Simulation summary

With HISS, we obtain for copper substituting for hafnium in m-HfO2 (total spin moment of 1 μB in the -2 charge state and 0 μB in the -3 charge state) a total mass-weighted distortion ΔQ (-2/-3) of 2.54 amu^½ Å and a largest shift in atomic position between the relaxed -2 and -3 charge states of 0.25 Å.

Calculations on phosphorus substituting for oxygen in alpha-quartz SiO2 (μ_tot(q = +2) = 1 μB, μ_tot(q = +1) = 2 μB, q = +1 in a metastable atomic configuration) with HSE06 (remark: it has rearranged away from the named sites) yield a total mass-weighted distortion ΔQ (+2/+1) of 8.63 amu^½ Å and a largest shift in atomic position between the relaxed +2 and +1 charge states of 0.75 Å.

With HSE06, we obtain for tungsten in an interstitial position in α-GaN (μ_tot(q = +4) = 0 μB, μ_tot(q = +3) = 1 μB, q = +4 in a metastable atomic configuration) a total mass-weighted distortion ΔQ (+4/+3) of 2.60 amu^½ Å and a largest shift in atomic position between the relaxed +4 and +3 charge states of 0.24 Å.

With HSE06, we obtain for substitutional yttrium in diamond cubic Si (No. 227) (total spin moment of 1 μB in the 0 charge state and 0 μB in the -1 charge state) a total mass-weighted distortion ΔQ (0/-1) of 3.87 amu^½ Å and a largest shift in atomic position between the relaxed 0 and -1 charge states of 0.33 Å.

Calculations on silver in an interstitial position in 4H-SiC (No. 186) (μ_tot(q = +2) = 1 μB, μ_tot(q = +1) = 0 μB, q = +1 in a metastable atomic configuration) with r2SCAN yield a total mass-weighted distortion ΔQ (+2/+1) of 0.71 amu^½ Å and a largest shift in atomic position between the relaxed +2 and +1 charge states of 0.06 Å.

With HSE06, we obtain for palladium substituting for silicon in β-Si3N4 (total spin moment of 1 μB in the -3 charge state and 0 μB in the -4 charge state) (remark: an unsure charge correction) a total mass-weighted distortion ΔQ (-3/-4) of 3.72 amu^½ Å and a largest shift in atomic position between the relaxed -3 and -4 charge states of 0.32 Å.